Simulation summary

formula  system  functional  remark  result
substitutional fluorine impurity (F_O) in an amorphous oxide of Ga and Zn in the atomic ratio 1:2  charge -1, as a fluoride ion, with two electrons trapped near it, with F bonded to Ga at 1.87 Å, Zn at 2.07 Å  r2SCAN  a learned potential made the glass; in a larger cell the conduction band may take its electrons  maximum harmonic wavenumber ν̃_max of the defect atoms, host held fixed 452 1/cm; q_Bader of that F -0.80 e
single F-for-O substitution in an amorphous oxide with cation composition In:Ga:Zn = 2:1:3  charge -1, as a fluoride ion, with two electrons trapped near it, with F bonded to Zn at 1.92 Å, Zn at 2.03 Å  r2SCAN  a learned potential made the glass; in a larger cell the conduction band may take its electrons; the ion has left its site, so it's more like an interstitial near a neutral vacancy  maximum harmonic wavenumber ν̃_max of the defect atoms, host held fixed 396 1/cm; q_Bader of that F -0.79 e
chlorine-on-oxygen substitutional defect in InGaZnO4 (amorphous)  charge -1, as a chloride ion, with two electrons trapped near it, with Cl bonded to Ga at 2.41 Å, Ga at 2.43 Å, In at 2.61 Å  r2SCAN  a learned potential made the glass  maximum harmonic wavenumber ν̃_max of the defect atoms, host held fixed 256 1/cm; q_Bader of that Cl -0.65 e
chlorine-on-oxygen substitutional defect in Ga2O3 (amorphous)  charge +1, as a chloride ion, with Cl bonded to Ga at 2.36 Å, Ga at 2.42 Å, Ga at 2.44 Å  r2SCAN  a learned potential made the glass  maximum harmonic wavenumber ν̃_max of the defect atoms, host held fixed 278 1/cm; q_Bader of that Cl -0.62 e
F_i in a-In-Zn-O (In:Zn = 1:5)  q = -1, fluoride, d(F–Zn) = 1.98 Å, 1.98 Å  r2SCAN  a learned potential made the glass  maximum harmonic wavenumber ν̃_max of the defect atoms, host held fixed 373 1/cm; q_Bader of that F -0.80 e
substitutional fluorine impurity (F_O) in an amorphous oxide of Ga and Zn in the atomic ratio 2:1  charge -1, as a fluoride ion, with two electrons trapped near it, with F bonded to Ga at 1.95 Å, Ga at 2.03 Å  r2SCAN  a learned potential made the glass  maximum harmonic wavenumber ν̃_max of the defect atoms, host held fixed 358 1/cm; q_Bader of that F -0.80 e
substitutional nitrogen impurity (N_O) in an amorphous oxide of In and Zn in the atomic ratio 1:2  charge state -1, nitride ion, bond lengths N–Zn 1.93 Å and N–In 2.15, 2.18 and 2.21 Å  r2SCAN  a learned potential made the glass  maximum harmonic wavenumber ν̃_max of the defect atoms, host held fixed 628 1/cm; q_Bader of that N -1.55 e
interstitial Cl in amorphous In-Ga-Zn oxide (In:Ga:Zn = 1:4:1)  charge -1, as a chloride ion, with Cl bonded to Zn at 2.46 Å, In at 2.79 Å, In at 2.89 Å  r2SCAN  a learned potential made the glass  maximum harmonic wavenumber ν̃_max of the defect atoms, host held fixed 248 1/cm; q_Bader of that Cl -0.70 e
single Cl-for-O substitution in an amorphous oxide with cation composition In:Ga:Zn = 2:3:1  charge +1, as a chloride ion, with Cl bonded to Ga at 2.24 Å, In at 2.61 Å, Ga at 2.66 Å, In at 2.74 Å  r2SCAN  a learned potential made the glass  maximum harmonic wavenumber ν̃_max of the defect atoms, host held fixed 332 1/cm; q_Bader of that Cl -0.65 e
F_i in a-In-Ga-O (In:Ga = 3:1)  q = -1, fluoride, d(F–In) = 2.12 Å, 2.21 Å  r2SCAN  a learned potential made the glass  maximum harmonic wavenumber ν̃_max of the defect atoms, host held fixed 391 1/cm; q_Bader of that F -0.79 e
Cl interstitial in amorphous In-Ga-Zn-O (In:Ga:Zn = 1:3:6)  charge -1, as a chloride ion, with Cl bonded to In at 2.46 Å, Zn at 2.50 Å, Zn at 2.53 Å, Zn at 2.73 Å  r2SCAN  a learned potential made the glass  maximum harmonic wavenumber ν̃_max of the defect atoms, host held fixed 288 1/cm; q_Bader of that Cl -0.65 e
interstitial O in amorphous In-Ga oxide (In:Ga = 1:1)  charge -2, as an oxide ion, with O bonded to Ga at 1.84 Å, Ga at 1.88 Å, In at 2.23 Å  r2SCAN  a learned potential made the glass  maximum harmonic wavenumber ν̃_max of the defect atoms, host held fixed 657 1/cm; q_Bader of that O -1.31 e
single N-for-O substitution in an amorphous oxide with cation composition In:Ga:Zn = 1:1:2  charge -1, as a nitride ion, with N bonded to Ga at 1.91 Å, Zn at 1.95 Å, Zn at 1.98 Å, In at 2.08 Å  r2SCAN  a learned potential made the glass  maximum harmonic wavenumber ν̃_max of the defect atoms, host held fixed 661 1/cm; q_Bader of that N -1.54 e
N on O's site in amorphous Ga-Zn oxide (Ga:Zn = 1:1)  charge -1, as a nitride ion, with N bonded to Ga at 1.86 Å, Zn at 1.90 Å, Zn at 1.92 Å, Zn at 2.03 Å  r2SCAN  a learned potential made the glass  maximum harmonic wavenumber ν̃_max of the defect atoms, host held fixed 688 1/cm; q_Bader of that N -1.53 e
substitutional fluorine impurity (F_O) in an amorphous oxide of Ga and Zn in the atomic ratio 1:5  defect charge +1, fluoride anion with Zn–F bonds of 2.07 Å, 2.12 Å and 2.19 Å  r2SCAN  a learned potential made the glass  maximum harmonic wavenumber ν̃_max of the defect atoms, host held fixed 288 1/cm; q_Bader of that F -0.80 e
single F-for-O substitution in an amorphous oxide with cation composition In:Ga:Zn = 5:1:3  charge +1, as a fluoride ion, with F bonded to Ga at 1.89 Å, Zn at 2.03 Å, In at 2.32 Å  r2SCAN  a learned potential made the glass  maximum harmonic wavenumber ν̃_max of the defect atoms, host held fixed 485 1/cm; q_Bader of that F -0.80 e
F interstitial in amorphous In-Ga-Zn-O (In:Ga:Zn = 4:2:3)  defect charge -1, fluoride anion with In–F bonds of 2.25 Å, 2.31 Å and 2.47 Å  r2SCAN  a learned potential made the glass  maximum harmonic wavenumber ν̃_max of the defect atoms, host held fixed 338 1/cm; q_Bader of that F -0.81 e
Cl on O's site in amorphous Ga-Zn oxide (Ga:Zn = 5:1)  charge -1, as a chloride ion, with two electrons trapped near it, with Cl bonded to Ga at 2.31 Å, Ga at 2.40 Å, Ga at 2.70 Å  r2SCAN  a learned potential made the glass  maximum harmonic wavenumber ν̃_max of the defect atoms, host held fixed 321 1/cm; q_Bader of that Cl -0.66 e
Cl on O's site in amorphous In-Ga-Zn oxide (In:Ga:Zn = 3:2:1)  charge -1, as a chloride ion, with two electrons trapped near it, with Cl bonded to Ga at 2.29 Å, Zn at 2.36 Å, In at 2.89 Å  r2SCAN  a learned potential made the glass; in a larger cell the conduction band may take its electrons  maximum harmonic wavenumber ν̃_max of the defect atoms, host held fixed 299 1/cm; q_Bader of that Cl -0.66 e
O_i in a-In-Zn-O (In:Zn = 2:1)  charge -2, as an oxide ion, with O bonded to In at 2.05 Å, In at 2.11 Å, In at 2.19 Å  r2SCAN  a learned potential made the glass  maximum harmonic wavenumber ν̃_max of the defect atoms, host held fixed 599 1/cm; q_Bader of that O -1.28 e
F interstitial in amorphous In-Ga-Zn-O (In:Ga:Zn = 10:1:1)  charge -1, as a fluoride ion, with F bonded to In at 2.24 Å, Zn at 2.40 Å, In at 2.51 Å, In at 2.64 Å  r2SCAN  a learned potential made the glass  maximum harmonic wavenumber ν̃_max of the defect atoms, host held fixed 283 1/cm; q_Bader of that F -0.82 e
single F-for-O substitution in an amorphous oxide with cation composition In:Ga:Zn = 4:1:1  charge -1, as a fluoride ion, with two electrons trapped near it, with F bonded to Zn at 2.25 Å, In at 2.31 Å, In at 2.34 Å, In at 2.55 Å  r2SCAN  a learned potential made the glass; in a larger cell the conduction band may take its electrons  maximum harmonic wavenumber ν̃_max of the defect atoms, host held fixed 249 1/cm; q_Bader of that F -0.81 e
F on O's site in amorphous In-Ga-Zn oxide (In:Ga:Zn = 2:1:2)  charge +1, as a fluoride ion, with F bonded to Zn at 2.00 Å, Zn at 2.11 Å, In at 2.24 Å  r2SCAN  a learned potential made the glass  maximum harmonic wavenumber ν̃_max of the defect atoms, host held fixed 390 1/cm; q_Bader of that F -0.80 e
F interstitial in amorphous In-Ga-Zn-O (In:Ga:Zn = 1:3:2)  charge state -1, F⁻ ion bound to one Ga at 1.98 Å and one In at 2.37 Å  r2SCAN  a learned potential made the glass  maximum harmonic wavenumber ν̃_max of the defect atoms, host held fixed 379 1/cm; q_Bader of that F -0.82 e
one added water molecule (whole or as two hydroxyls) in amorphous In-Ga oxide (In:Ga = 1:2)  charge 0, as two hydroxyls, with O bonded to Ga at 1.86 Å, Ga at 2.09 Å, and O bonded to Ga at 1.89 Å, Ga at 2.07 Å  r2SCAN  a learned potential made the glass  maximum harmonic wavenumber ν̃_max of the defect atoms, host held fixed 3385 1/cm; mean Bader charge on those oxygen atoms -1.31 e
single N-for-O substitution in an amorphous oxide with cation composition In:Ga:Zn = 2:2:1  charge -1, as a nitride ion, with N bonded to Ga at 1.88 Å, Zn at 1.99 Å, In at 2.12 Å, Zn at 2.12 Å  r2SCAN  a learned potential made the glass  maximum harmonic wavenumber ν̃_max of the defect atoms, host held fixed 653 1/cm; q_Bader of that N -1.56 e
substitutional nitrogen impurity (N_O) in an amorphous oxide of In and Zn in the atomic ratio 5:1  charge -1, as a nitride ion, with N bonded to In at 2.10 Å, In at 2.14 Å, In at 2.17 Å, In at 2.52 Å  r2SCAN  a learned potential made the glass  maximum harmonic wavenumber ν̃_max of the defect atoms, host held fixed 622 1/cm; q_Bader of that N -1.47 e
Cl on O's site in amorphous In-Ga-Zn oxide (In:Ga:Zn = 1:2:1)  charge +1, as a chloride ion, with Cl bonded to In at 2.47 Å, In at 2.62 Å, In at 2.96 Å  r2SCAN  a learned potential made the glass  maximum harmonic wavenumber ν̃_max of the defect atoms, host held fixed 292 1/cm; q_Bader of that Cl -0.64 e
one added water molecule (whole or as two hydroxyls) in amorphous In-Ga oxide (In:Ga = 1:5)  charge 0, as two hydroxyls, with O bonded to Ga at 1.96 Å, Ga at 2.25 Å, In at 2.31 Å, and O bonded to Ga at 1.91 Å, Ga at 1.96 Å  r2SCAN  a learned potential made the glass  maximum harmonic wavenumber ν̃_max of the defect atoms, host held fixed 3663 1/cm; mean Bader charge on those oxygen atoms -1.29 e
F on O's site in amorphous In-Zn oxide (In:Zn = 1:1)  charge +1, as a fluoride ion, with F bonded to Zn at 2.06 Å, Zn at 2.07 Å, In at 2.11 Å  r2SCAN  a learned potential made the glass  maximum harmonic wavenumber ν̃_max of the defect atoms, host held fixed 392 1/cm; q_Bader of that F -0.79 e
substitutional fluorine impurity (F_O) in an amorphous oxide of In and Zn in the atomic ratio 1:3  charge -1, as a fluoride ion, with two electrons trapped near it, with F bonded to Zn at 1.99 Å, Zn at 2.07 Å, Zn at 2.35 Å  r2SCAN  a learned potential made the glass; in a larger cell the conduction band may take its electrons  maximum harmonic wavenumber ν̃_max of the defect atoms, host held fixed 356 1/cm; q_Bader of that F -0.80 e
single F-for-O substitution in an amorphous oxide with cation composition In:Ga:Zn = 5:1:6  charge -1, as a fluoride ion, with two electrons trapped near it, with F bonded to Zn at 2.03 Å, Zn at 2.17 Å, In at 2.25 Å  r2SCAN  a learned potential made the glass; in a larger cell the conduction band may take its electrons  maximum harmonic wavenumber ν̃_max of the defect atoms, host held fixed 382 1/cm; q_Bader of that F -0.82 e